Formula; Symmetry; Theory; Result
HfZr5; P6/mmm; DFT-r2SCAN; "ΔSC 0.11 meV; London penetration depth λL 63 nm; coherence length ξ 560 nm; renormalized Sommerfeld coefficient γ0(1 + λep) 15 mJ/(K² mol of formula units); Fermi-level density of states g(EF) summed over spin 0.70 per eV per atom; plasma energy ħω_p 3.8 eV"
La3Te2S; P-3m1; PBEsol + SOC; "ΔSC 0.017 meV; London penetration depth λL 61 nm; coherence length ξ 4300 nm; renormalized Sommerfeld coefficient γ0(1 + λep) 13 mJ/(K² mol of formula units); Fermi-level density of states g(EF) summed over spin 0.69 per eV per atom; plasma energy ħω_p 3.8 eV"
Zr3O; P6322; DFT-r2SCAN; "ΔSC 0.93 meV; relative spread of SC gap values 23 %; London penetration depth λL 110 nm; coherence length ξ 28 nm; renormalized Sommerfeld coefficient γ0(1 + λep) 15 mJ/(K² mol of formula units); Fermi-level density of states g(EF) summed over spin 0.88 per eV per atom"
CuInSn; F-43m; DFT-r2SCAN; "ΔSC 0.037 meV; London penetration depth λL 31 nm; coherence length ξ 4800 nm; renormalized Sommerfeld coefficient γ0(1 + λep) 3.4 mJ/(K² mol of formula units); Fermi-level density of states g(EF) summed over spin 0.34 per eV per atom; plasma energy ħω_p 7.6 eV"
Ti4P3; I-43d; DFT-r2SCAN; "ΔSC 0.64 meV; relative spread of SC gap values 28 %; London penetration depth λL 81 nm; coherence length ξ 62 nm; renormalized Sommerfeld coefficient γ0(1 + λep) 15 mJ/(K² mol of formula units); Fermi-level density of states g(EF) summed over spin 0.57 per eV per atom"
Sr2PdAu3Al4; P-4m2; PBEsol + SOC; "ΔSC 0.095 meV; London penetration depth λL 55 nm; coherence length ξ 800 nm; renormalized Sommerfeld coefficient γ0(1 + λep) 18 mJ/(K² mol of formula units); Fermi-level density of states g(EF) summed over spin 0.51 per eV per atom; plasma energy ħω_p 4.4 eV"
CaC2-type lutetium dicarbide; I4/mmm; DFT-r2SCAN; "ΔSC 0.51 meV; relative spread of SC gap values 25 %; London penetration depth λL 34 nm; coherence length ξ 280 nm; renormalized Sommerfeld coefficient γ0(1 + λep) 2.5 mJ/(K² mol of formula units); Fermi-level density of states g(EF) summed over spin 0.22 per eV per atom"
PtSi2; Pnnm; PBEsol + SOC; "ΔSC 0.033 meV; London penetration depth λL 60 nm; coherence length ξ 2300 nm; renormalized Sommerfeld coefficient γ0(1 + λep) 3.4 mJ/(K² mol of formula units); Fermi-level density of states g(EF) summed over spin 0.35 per eV per atom; plasma energy ħω_p 3.9 eV"